Computed values

Compound  Space group  Functional  Result
K2Fr2OI2  No. 139  r2SCAN+rVV10  electric field gradient V_zz at Fr -18.5 ×10²¹ V/m²; asymmetry parameter of the electric field gradient at Fr 0.00; electric field gradient V_zz at K -6.44 ×10²¹ V/m²; asymmetry parameter of the electric field gradient at K 0.24; magnitude of the K quadrupole coupling constant 9.39 MHz; position of the highest-frequency peak in the potassium NQR spectrum 4.74 MHz
Ga8As7P  F-43m  GW (G0W0@r2SCAN)  VBM quasiparticle weight Z 0.78; quasi-particle pole strength at the conduction band bottom 0.79; calculated band gap with SOC 1.52 eV
CrGaCl2F  No. 123  r2SCAN+U shifted to the HSE06 gap  long-wavelength refractive index 2.04; electronic part of the relative permittivity (ε_el) 4.15; real refractive index (589 nm) 2.14; Δn(λ → ∞) 0.179; birefringence value (Δn) at λ = 589 nm 0.283; threshold energy for direct absorption of 1 per micrometer 2.96 eV
La3AlO6  Cmc21  r²SCAN  elastic tensor component C44 51.3 GPa; elastic tensor component C55 44.9 GPa; elastic tensor component C66 34.9 GPa
SnNiCu2  No. 123  r²SCAN  interband contribution to ε_2 at 0.5 eV 31; interband contribution to ε_2 at 0.75 eV 14; interband contribution to ε_2 at 1 eV 7.0; interband contribution to ε_2 at 1.25 eV 9.2; interband contribution to ε_2 at 1.5 eV 14; interband contribution to ε_2 at 2 eV 13
Mn3O4F2  No. 2  r2SCAN+U  energy offset ΔE to the next same-spin valence band 0.02 eV
W4ZrY  No. 216  r²SCAN  elastic tensor component C11 275 GPa; elastic tensor component C12 158 GPa; elastic tensor component C44 79.2 GPa
CuMg3Sc4  No. 123  r²SCAN  interband contribution to ε_2 at 0.5 eV 58; interband contribution to ε_2 at 0.75 eV 44; interband contribution to ε_2 at 1 eV 38; interband contribution to ε_2 at 1.25 eV 23; interband contribution to ε_2 at 1.5 eV 17; interband contribution to ε_2 at 2 eV 12